First-principles data

We ran r²SCAN on Zn$_{4}$Mo$_{4}$O$_{15}$(O$_{2}$) [Cm] and found that its formation energy from the elements is -1.83 eV/atom.

When ZnTiN$_{2}$ [P2$_{1}$] is calculated with r²SCAN+rVV10, the formation energy from the elements is -1.08 eV/atom.

We ran r²SCAN+rVV10 on LiMgB$_{3}$C$_{3}$ [P6$_{3}$22] and found that its formation energy from the elements is -0.28 eV/atom.

When GaAl(BO3)2 [R-3] is calculated with r²SCAN+rVV10, the formation energy from the elements is -2.71 eV/atom.

When Li$_{2}$CdSiS$_{4}$ [I$\bar{4}$2m] is calculated with r²SCAN+rVV10, the formation energy from the elements is -0.99 eV/atom.

When Ba$_{2}$LaFe$_{3}$O$_{8}$ [P4/mmm] is calculated with r²SCAN, the formation energy from the elements is -2.51 eV/atom.

We ran r²SCAN+rVV10 on Au$_{3}$NbTe$_{4}$ [P$\bar{4}$3m] and found that its formation energy from the elements is -0.24 eV/atom.

We ran r²SCAN on La$_{2}$ZnO$_{2}$Te$_{2}$ [P4$_{2}$/nmc] and found that its formation energy from the elements is -2.50 eV/atom.

When SrTh$_{3}$RuS$_{3}$ [Pm$\bar{3}$m] is calculated with r²SCAN+rVV10, the formation energy from the elements is -1.71 eV/atom.

We ran r²SCAN on TiSi$_{2}$As$_{2}$SeS [Pnma] and found that its formation energy from the elements is -0.65 eV/atom.

When Pd$_{4}$Au$_{3}$In [P4/mmm] is calculated with r²SCAN, the formation energy from the elements is -0.31 eV/atom.

We ran HSE06 on Ga(OH)$_{2}$F [P2$_{1}$/c] and found that its formation energy from the elements is -1.71 eV/atom.

We ran r²SCAN on KLaF4 [P-6] and found that its formation energy from the elements is -4.02 eV/atom.

We ran r²SCAN on Rb$_{2}$Na$_{3}$Lu$_{5}$O$_{10}$ [R$\bar{3}$m] and found that its formation energy from the elements is -3.00 eV/atom.

We ran r²SCANh on ZnBe$_{2}$N$_{2}$ [R$\bar{3}$m] and found that its formation energy from the elements is -0.71 eV/atom.

When Li$_{5}$Ge$_{2}$BO$_{8}$ [P1] is calculated with B3LYP, the formation energy from the elements is -2.24 eV/atom.